We ran PBEsol on the neutral point defect Ga_{Hf} in RbGaHf2O6 (P4/mmm, tetragonal) (30 atoms per supercell, pure elements as reference) and found that its formation energy E_f is 6.75 eV.
When Ru substituting for Fe (site 5 of 5) in Fe5Co7 (P3m1) (20% Ru) is calculated with PBEsol (remark: doubtful), the N(E) within ~0.4 eV of E_F is 1.337 states/eV per atom, the spin polarization around the Fermi energy is -12.24 %, the total magnetic moment per cell is 11.95 μB and the highest spin moment of any atom is 2.336 μB.
When the YScIr (010) surface (Pnma, orthorhombic) (12.7 Å slab) is calculated with HISS, the work function φ is 3.24 eV.
We ran HSE06 on ZrTa2WC4 (I-4m2, tetragonal) and found that its N(E) within ~0.4 eV of E_F is 0.299 states/eV per atom.
We ran r²SCAN on Ba4Li3AgHf2S10 (P1, triclinic) and found that its electron effective mass m* is 0.50 m₀.
We ran PET-OMat-S (machine-learned potential) on the neutral point defect Co_{Rh} in Mn4RhCo3 (I4/mmm, tetragonal) (32 atoms per supercell, pure elements as reference) and found that its formation energy E_f is 0.16 eV.
When BaPdP (P213, cubic) is calculated with r²SCAN, the N(E) within ~0.4 eV of E_F is 0.414 states/eV per atom.
We ran r²SCAN on the neutral point defect V_{Al} (next to 2 As and 2 Sb) in In2AlAsSb2 (Pm, monoclinic) (24-atom host supercell) and found that its mean outward relaxation of the nearest neighbours around the defect is -0.217 Å and its maximum change in position of a host atom is 0.476 Å.